compound; symmetry; method; E − E(Ima2) [meV atom⁻¹]
fluorite-type silicon(IV) oxide; Fm-3m; PBE+D3; 968.4
ZnSnN2; P3m1; LDA; -351.0
trigonal ZnGeN2 (zinc germanium dinitride); P3m1; r2SCAN; -256.2